First-principles data

Task: estimate the HSE06 result for IrCd₂ intermetallic (space group Fm3̄m).
Answer: density of states within about 0.2 eV of the Fermi energy 0.308 states/eV per atom and Fermi velocity averaged over the Fermi surface 8.033 10⁵ m/s

Task: estimate the GGA-PBEsol result for Lu2In (space group P63/mmc) (on the lattice of Y2In).
Answer: density of states within about 0.2 eV of the Fermi energy 1.137 states/eV per atom